| Formula | Space group | Functional | Theoretical electronic band gap [eV] |
|---|---|---|---|
| AgInCl4 | C2/m | PBE+D3(BJ) | 1.80 |
| MgZn5O6 | R3 | PBEsol+D3(BJ) | 1.23 |